InGaZnO4 in the amorphous state, O atom (neighbours Ga at 1.87 Å (which has 4 O), In at 2.16 Å (5 O), Zn at 2.26 Å (5 O), In at 2.34 Å (5 O); 2.39 Å from the defect) at an O vacancy (charge +2; the missing O was bonded to 3 In and 1 Zn; nearest metals Zn at 1.7 Å, In at 2.2 Å, In at 2.3 Å, Ga at 3.1 Å and Ga at 3.3 Å), broadening of 1 eV, energy axis shifted so the ZnO peak matches experiment; LAK with a full core hole on r2SCAN geometries (remark: not checked against measurements; a learned potential made the glass; includes a lasting rearrangement of the glass); X-ray absorption cross-section σ at O K-edge peak 1 of 2 1.09 Mb; σ_abs at O K-edge peak 2 of 2 0.95 Mb